Task: estimate the PBE+U result for FeNi4Ag3O8 (C2/m).
Answer: a-axis length 10.54 Å, b-axis length 6.195 Å, c 6.614 Å and angle between the a and c axes of the conventional cell 126.2 degrees

Task: estimate the PBE result for Ba₂SeI₂ (Ibam).
Answer: volumetric mass density 4.133 g/cm³, average distance from each atom to its closest neighbor 3.274 Å, a-axis length 8.887 Å, b-axis length 13.33 Å, c 8.238 Å and Se-site bond length averaged over the 4 nearest neighbours 3.111 Å